rev-vdW-DF2 run on SiH3N(CH3)2 adsorbed on Mo(111) (remark: some starts fell apart, so it may be short-lived) finished: adsorption zero-point energy difference, adsorbed minus free state = -0.05 eV, Bader charge on the adsorbate (net) = -0.67 e, ΔΦ upon adsorption (1 adsorbate per 1.2 nm²) = -0.31 eV, highest adsorbate normal-mode frequency (harmonic approximation) = 3020 1/cm
rev-vdW-DF2 run on HCN adsorbed on Si-terminated tetragonal MoSi2(112) (remark: the surface itself rearranges) finished: adsorption zero-point energy difference, adsorbed minus free state = 0.09 eV, Bader charge on the adsorbate (net) = -2.10 e, ΔΦ upon adsorption (1 adsorbate per 1.24 nm²) = -0.13 eV, highest adsorbate normal-mode frequency (harmonic approximation) = 3022 1/cm
rev-vdW-DF2 run on CH3 adsorbate on the Hf/N-terminated HfN(100) facet (remark: the program warned about an electronic state) finished: adsorption zero-point energy difference, adsorbed minus free state = 0.1 eV, Bader charge on the adsorbate (net) = -0.63 e, ΔΦ upon adsorption (1 adsorbate per 1.03 nm²) = 0.40 eV, highest adsorbate normal-mode frequency (harmonic approximation) = 2943 1/cm
rev-vdW-DF2 run on WOF surface species on an WSi2(112) slab (tetragonal, Si-terminated) finished: adsorption zero-point energy difference, adsorbed minus free state = 0.05 eV, Bader charge on the adsorbate (net) = -0.80 e, ΔΦ upon adsorption (1 adsorbate per 1.24 nm²) = 0.32 eV, highest adsorbate normal-mode frequency (harmonic approximation) = 603 1/cm
rev-vdW-DF2 run on AlH(CH3)Br adsorbed on Al-terminated Al3Ti(110) finished: adsorption zero-point energy difference, adsorbed minus free state = 0.02 eV, Bader charge on the adsorbate (net) = -1.00 e, ΔΦ upon adsorption (1 adsorbate per 1.4 nm²) = 0.23 eV, highest adsorbate normal-mode frequency (harmonic approximation) = 3005 1/cm
rev-vdW-DF2 run on Ru(EtCp)2 adsorbed on Ru(10-11) finished: adsorption zero-point energy difference, adsorbed minus free state = -0.14 eV, Bader charge on the adsorbate (net) = -0.15 e, ΔΦ upon adsorption (1 adsorbate per 1.59 nm²) = -1.26 eV, highest adsorbate normal-mode frequency (harmonic approximation) = 3147 1/cm
rev-vdW-DF2 run on CH3F on the (110) surface of tungsten finished: adsorption zero-point energy difference, adsorbed minus free state = 0.03 eV, Bader charge on the adsorbate (net) = -0.05 e, ΔΦ upon adsorption (1 adsorbate per 1.14 nm²) = -0.67 eV, highest adsorbate normal-mode frequency (harmonic approximation) = 3073 1/cm
rev-vdW-DF2 run on AlF3 on the Al-terminated (100) surface of RuAl finished: adsorption zero-point energy difference, adsorbed minus free state = 0.03 eV, Bader charge on the adsorbate (net) = -0.47 e, ΔΦ upon adsorption (1 adsorbate per 1.07 nm²) = 0.80 eV, highest adsorbate normal-mode frequency (harmonic approximation) = 786 1/cm